First-principles data

antifluorite Li₂Se, (110) facet, film 17.0 angstroms in thickness; RPBE; valence band maximum below the vacuum level: 4.95 eV
hexagonal La₂O₃, (0001) facet, film 6.2 angstroms in thickness; PBE0@PBE; valence band maximum below the vacuum level: 7.14 eV
ZnCd2Hg3S3Te3 in Cm, (010) surface, 13.0 Å film; r2SCAN; valence band maximum below the vacuum level: 5.53 eV
Al2TeSe, sheet; PBE+D3(BJ) (remark: doubtful); valence band maximum below the vacuum level: 5.18 eV
BiSbTe₃ in R3m, sheet, 1-layer; HSE06@PBE (remark: doubtful); valence band maximum below the vacuum level: 5.22 eV
ordered In₀.₇₅Ga₀.₂₅P in Cm, (010) facet, film 8.2 angstroms in thickness; r2SCAN; valence band maximum below the vacuum level: 5.49 eV
MoWS₃Se in Cm, sheet, 1-layer; vdW-DF-cx (remark: doubtful); valence band maximum below the vacuum level: 6.02 eV
ordered Si₀.₅Ge₀.₅ in C2/c, (001) facet, H-capped slab of thickness 8.3 Å; PBEsol; valence band maximum below the vacuum level: 4.95 eV